BaPt4Se6 (C2/m, #12), non-spin-polarized
functional: r2SCAN meta-GGA
formation energy: -0.78 eV per atom

LiYPd2 (Fm-3m, #225)
functional: DFT (PBE)
formation energy: -0.68 eV per atom

Ba4CuO5 (Immm, #71)
functional: r2SCAN meta-GGA
formation energy: -2.42 eV per atom

NdMo2SiC (Cmcm, #63)
functional: DFT (PBE)
formation energy: -0.38 eV per atom